Task: estimate the r²SCAN result for SrHfO$_3$ [P4mm] (remark: doubtful).
Answer: electron effective mass 0.48 m_e

Task: estimate the LDA result for TaNbO$_5$ [Pm] (under biaxial strain of -1% in the (010) plane) (remark: doubtful).
Answer: electron effective mass 0.44 m_e

Task: estimate the PBE result for Ti2GeO6 [C2] (remark: doubtful).
Answer: electron effective mass 1.70 m_e

Q: What does PBEsol give for cubic perovskite YAlO$_3$?
A: The electron effective mass is 0.46 m_e.